DFT results

r²SCAN gives vanadium tin selenide (VSn3Se8) in P-3m1 a total magnetic moment per atom of 0.12 Bohr magnetons per atom.
HSE gives the Mn-Ru-Sn compound MnRu5Sn6 in C2/m a total magnetic moment per atom of 0.59 Bohr magnetons per atom.
GGA-PBEsol gives the Nb-Co-Pt compound Nb3Co8Pt in P3m1 (pressure: 9 GPa) a total magnetic moment per atom of 0.12 Bohr magnetons per atom.
HSE predicts that manganese oxide (MnO) in R-3m has a total magnetic moment per atom of 0.00 Bohr magnetons per atom.
r²SCAN predicts that gamma′-AlNi3 (+2% (001) biaxial strain) has a total magnetic moment per atom of 0.22 Bohr magnetons per atom. Experiment gives unstrained AlNi3 (L12, Pm-3m) a saturation moment per atom of 0.0575 μB.
GGA-PBEsol gives the Zr-Fe-In compound Zr2FeIn in P4/mmm a total magnetic moment per atom of 0.17 Bohr magnetons per atom.
r²SCAN gives orthorhombic VCaO3 (pressure: 8 GPa) a total magnetic moment per atom of 0.20 Bohr magnetons per atom.
LDA gives C1b MnNiSb (+2.25% biaxial (001) strain at constant perpendicular cell length) a total magnetic moment per atom of 1.33 Bohr magnetons per atom. In experiments on unstrained MnNiSb (C1b, F-43m), the saturation moment per atom is 1.3 μB.
HSE predicts that the Co-Ag compound CoAg in P4/nmm has a total magnetic moment per atom of 1.00 Bohr magnetons per atom.
WC predicts that FeRhCo2 in P4/mmm has a total magnetic moment per atom of 1.62 Bohr magnetons per atom.
GGA-PBEsol predicts that HfMnRhFe in F-43m has a total magnetic moment per atom of 1.08 Bohr magnetons per atom.
LDA gives the Fe-Pd-Co-Pt compound FePd2Co2Pt4 in Cm a total magnetic moment per atom of 0.95 Bohr magnetons per atom.
LDA gives Mn3Ge in P63/mmc (at 16 GPa) a total magnetic moment per atom of 0.78 Bohr magnetons per atom. In experiments on Mn3Ge (D0_22, I4/mmm) at ambient pressure, the saturation moment per atom is 0.23 μB (298 K, composition Mn3.4Ge).
r²SCAN predicts that the Mn-Pt-Al compound MnPtAl in P63/mmc has a total magnetic moment per atom of 1.33 Bohr magnetons per atom.
LDA (VWN) predicts that the Pt-Ni compound PtNi3 in I4/mmm (FM ordering) has a total magnetic moment per atom of 0.56 Bohr magnetons per atom. When Ni0.75Pt0.25 (alloy) is measured, the saturation moment per atom is 0.44 μB.
GGA-PBEsol predicts that MnCoPd2Ni8 in I4mm has a total magnetic moment per atom of 0.88 Bohr magnetons per atom.